compound	system	method	remark	result
the reaction MoO(OH)F2* → MoO2F2* + H* on Mo(110)	-	RPBE//rev-vdW-DF2	this method puts whole depositions too far uphill	surface reaction energy ΔE, each adsorbate in its own cell -0.97 eV
the reaction CCHCHCCHCO* → CHCCHCHC* + CO* on Rh(211)	-	optB88-vdW//rev-vdW-DF2	not checked against measurements	surface reaction energy ΔE, each adsorbate in its own cell -0.80 eV
CH$_{3}$CH$_{2}$CH$_{2}$CH$_{3}$* → CH$_{3}$CH$_{2}$CH$_{2}$CH$_{2}$* + H* on the Al-terminated RuAl(100) surface	-	RPBE//rev-vdW-DF2	not checked against measurements	surface reaction energy ΔE, each adsorbate in its own cell 0.25 eV
hydrogenated a-SiCN containing 21 atom % H (Si$_{46}$N$_{32}$C$_{26}$H$_{28}$ supercell)	reaction Si-C + H2O → Si-OH + H-C of one molecule with one Si-C bond, attack on Si bonded to 2 N and 2 C, cleaving one 1.91 Å bond to C that carries 1 H and 3 Si, at 84°, 114° and 122° to that bond, site chosen for low product energy	r²SCAN on r²SCAN+rVV10 geometries	the same calculation in r2SCAN+rVV10 missed its lab check on reaction energies; the glass is a bond-switching model; this glass's gap and easiest reactions may be those of defects	E(product) − E(empty glass) − E(free molecule) -1.61 eV
NH$_{2}$/NH-terminated β-Si$_{3}$N$_{4}$(0001) (6.0 NH$_{2}$/nm², 6.0 NH/nm²)	etch step (*N)2SiF2 + HF(g) + iPrOH(g) → (*N)SiF3 + *NH + CH3(CH(CH3)(OH))(g) (HF breaking the Si-N back bond, with iPrOH as the proton's relay; once the site has reacted with 1 HF; the site also has a dative bond to *NH2), lateral cell size: 1.50 nm²	RPBE//r²SCAN+rVV10	not checked against measurements	reaction energy from separated reactants to separated products 0.37 eV; energy change on forming the adsorbed products from the separated reactants 0.32 eV
clean Cu(111)	reaction [C4H10O3P]* + Ru(tmm)(CO)3 → [C4H10O3P]Ru(tmm)(CO)2* + CO (Ru(tmm)(CO)3 = tricarbonyl(trimethylenemethane)ruthenium) at a full inhibitor layer of butylphosphonic acid (bound by BuPO3H2 → PC4H10O3* + ½ H2; 5.4 per nm²), less one molecule per cell,, 1.48 nm² periodic slab model	optB88-vdW//r²SCAN+rVV10	not checked against measurements; the reference layer relaxed to a lower form	reaction energy from the separated reactants to the separated products 3.15 eV
a-SiO$_{2}$ (4.1 OH/nm²)	reaction C5H9O2* + H2O → tBuCOOH + OH* at a full inhibitor layer of pivalic acid (bound by tBuCOOH + OH* → C5H9O2* + H2O; 2.8 per nm²), 1.45 nm² periodic slab model	rev-vdW-DF2//r²SCAN+rVV10	r2SCAN+rVV10 missed its lab check on layers' densities and losses; one patch of a glass that a learned potential made; the slab has a lower form	energy of the adsorbed products relative to the separated reactants -0.38 eV; reaction energy from the separated reactants to the separated products 0.24 eV; ΔE$_{des}$ (gaseous product) 0.62 eV
Nb(110) with a terrace Cl coverage of 3.3 nm⁻²	etch step *NbOCl + *Cl → NbOCl2(g) (the Nb is an adatom, and takes Cl from the terrace), in-plane supercell area: 1.23 nm2	rev-vdW-DF2//r²SCAN+rVV10	not checked against measurements; the open-shell product is less sure	ΔE to the separated products 5.33 eV; energy to desorb the gaseous product 4.85 eV; energy to desorb the gaseous product from its lowest-energy adsorbed form found 4.99 eV
C$_{2}$H$_{5}$(ads) → CH$_{3}$(ads) + CH$_{2}$(ads) on TaSi$_{2}$(10$\bar{1}$2) with Si termination	-	optB88-vdW//rev-vdW-DF2	not checked against measurements; the surface itself rearranges	surface reaction energy ΔE, each adsorbate in its own cell -0.08 eV
H$_{2}$O(a) + Cl(a) → HCl(a) + OH(a) on tetragonal WSi$_{2}$(112) (Si-terminated)	-	RPBE//rev-vdW-DF2	not checked against measurements	surface reaction energy ΔE, each adsorbate in its own cell 0.30 eV
acetylacetonate transfer from adsorbed Al(N(CH$_{3}$)$_{2}$)(acac) to the Al/Ni-terminated NiAl(110) surface leaving adsorbed Al(N(CH$_{3}$)$_{2}$)	acac: acetylacetonate	rev-vdW-DF2	this method puts whole depositions too far uphill	surface reaction energy ΔE, each adsorbate in its own cell 1.53 eV
1,3-CHD* → cyclo[CCHCH$_{2}$CH$_{2}$CHCH]* + H* on the Co(0001) surface	chd: 1,3-cyclohexadiene	r²SCAN+rVV10//rev-vdW-DF2	not checked against measurements	surface reaction energy ΔE, each adsorbate in its own cell 0.28 eV
MoO(NH)Cl* decomposition to MoO(NH)* + Cl* over Mo/N-terminated β-Mo$_{2}$N(001)	-	rev-vdW-DF2	this method puts whole depositions too far uphill	surface reaction energy ΔE, each adsorbate in its own cell -0.45 eV
CH$_{3}$CH$_{2}$CH* → CH$_{3}$CH$_{2}$C* + H* on Ir(111)	-	optB88-vdW//rev-vdW-DF2	not checked against measurements	surface reaction energy ΔE, each adsorbate in its own cell -0.89 eV
reaction MoH* + H* → Mo* + H2* on Si-terminated hexagonal MoSi2(10-11)	-	r²SCAN+rVV10//rev-vdW-DF2	this method puts whole depositions too far uphill	surface reaction energy ΔE, each adsorbate in its own cell 0.99 eV
the reaction BH2* → BH* + H* on Ru(0001)	-	optB88-vdW//rev-vdW-DF2	not checked against measurements	surface reaction energy ΔE, each adsorbate in its own cell -0.07 eV
AlH(CH$_{3}$)F(ads) → AlH(CH$_{3}$)(ads) + F(ads) on RhAl(110) with mixed Al/Rh termination	-	RPBE//rev-vdW-DF2	this method puts whole depositions too far uphill; a bond is so stretched that an adsorbate may be little more than its pieces	surface reaction energy ΔE, each adsorbate in its own cell 0.69 eV
CHCHCH* → C$_{2}$H$_{2}$* + CH* on Ni/Si-terminated NiSi(111) with 13.0 Si/nm² preadsorbed	periodic surface cell of 1.16 square nanometres	rev-vdW-DF2	not checked against measurements	surface reaction energy ΔE, each adsorbate in its own cell 0.19 eV
the reaction SiHI* → SiH* + I* on Si-terminated Mo3Si(110)	-	r²SCAN+rVV10//rev-vdW-DF2	not checked against measurements	surface reaction energy ΔE, each adsorbate in its own cell -0.25 eV
dissociation of adsorbed CH into adsorbed C and H atoms on the Al/Ir-terminated IrAl(110) surface	-	RPBE//rev-vdW-DF2	not checked against measurements	surface reaction energy ΔE, each adsorbate in its own cell 0.60 eV
bare silicon (001) wafer surface, 2×1 reconstructed	reaction SiH2Cl2(g) → SiHCl2* + H* (dissociative adsorption) at neighbouring atoms of two dimers in one row (bare Ge and bare Ge), 2.36 nm² simulation cell	rev-vdW-DF2//r²SCAN+rVV10	not checked against measurements; a state with two lone dangling bonds may have a lower, spin-polarized form	energy of the product relative to the separated reactants -1.20 eV
O-terminated TiN(111) with 1 ML O on the sites of the next N layer and H on 1/3 of the O atoms	reaction O-H* + HfCp(OMe)3 → O-Hf(C5H5)(OMe)2* + MeOH (with further changes of bonds; HfCp(OMe)3 = (cyclopentadienyl)trimethoxohafnium), 0.93 nm² periodic slab model	r²SCAN+rVV10	not checked against measurements; other bonds change too	reaction energy from the separated reactants to the separated products -1.43 eV; ΔE$_{des}$ (gaseous product) 0.24 eV
otherwise passivated Si(001)-(2×1):H surface	reaction Ga(C2H5)2* → GaH(C2H5)* + C2H4(g) (β-hydride elimination; the group's β H atom goes to the Ga atom that bore the alkyl) at the two atoms of one dimer (Si-Ga(C2H5)2 and Si-H), computational cell spanning 2.36 nm^2	r²SCAN+rVV10	not checked against measurements	energy of the separated products relative to the initial state 1.48 eV
otherwise H-covered 4H-SiC(0001)	reaction H(g) + NH2* → NH* + H2(g) (abstraction by a radical) at a surface Si atom, a neighbouring Si bears H, 0.98 nm² cell	HSE06-D3(BJ)//r²SCAN+rVV10	not checked against measurements	reaction energy from separated reactants to separated products 0.49 eV
the reaction Ti(CH3C(CH3)O)* → Ti* + CH3C(CH3)O* on Si-terminated C54-TiSi2(111)	-	RPBE//rev-vdW-DF2	this method puts whole depositions too far uphill	surface reaction energy ΔE, each adsorbate in its own cell 1.10 eV
the reaction CH3CCHCCH2* → CH3CCHCCH* + H* on Co/Si-terminated CoSi(100)	-	rev-vdW-DF2	not checked against measurements	surface reaction energy ΔE, each adsorbate in its own cell -0.08 eV
scission of C$_{2}$H$_{4}$* into CH$_{2}$CH* and H* on Si-terminated MnP-type RhSi(011) (cell axes ordered b < a < c)	-	RPBE//rev-vdW-DF2	not checked against measurements	surface reaction energy ΔE, each adsorbate in its own cell 0.31 eV
SiI$_{3}$CH$_{2}$CHCH$_{2}$* → CH$_{2}$CHCH$_{2}$* + SiI$_{3}$* on Si-terminated IrSi(011) (lattice parameters b < a < c)	-	r²SCAN+rVV10//rev-vdW-DF2	not checked against measurements	surface reaction energy ΔE, each adsorbate in its own cell -1.56 eV
otherwise clean Ge(001)-2×1, strained by +1.5% in its plane	reaction Cl* + H* → HCl(g) (recombinative desorption) at the two atoms of one dimer (Ge-Cl and Ge-H), 2.64 nm² cell	HSE06-D3(BJ)//r²SCAN+rVV10	not checked against measurements	E$_{rxn}$ to fully separated products 1.91 eV; reaction energy, final state = products on the surface before desorption 1.59 eV; desorption energy of the volatile product 0.32 eV
scission of chemisorbed CH$_{3}$CCH into adsorbed CH$_{2}$CCH and adsorbed H on CsCl-type RuSi(110) with Ru/Si termination	-	optB88-vdW//rev-vdW-DF2	not checked against measurements	surface reaction energy ΔE, each adsorbate in its own cell 0.44 eV
CH$_{3}$CHO(ads) → CH$_{3}$CO(ads) + H(ads) on CoSi$_{2}$(110) with mixed Co/Si termination	-	rev-vdW-DF2	not checked against measurements	surface reaction energy ΔE, each adsorbate in its own cell 0.38 eV
bare AlN(10-10)	etch step *AlBr + HBr(g) → *AlBr-Br + H (on 1 N) (HBr splitting its H-Br bond; once the site has reacted with 1 HBr), 0.93 nm² cell	r²SCAN+rVV10	not checked against measurements; other bonds change too; the product isn't quite the equation's	E(product) − E(separated reactants) -3.08 eV